DFT results

According to r²SCAN+rVV10, CeGdGa2I2 [P3m1, #156] has a N(E_F) of 0.073 per eV per atom. At the r2SCAN level, ScNb4C4 [I4/m, #87] shows a N(E_F) of 0.20 per eV per atom.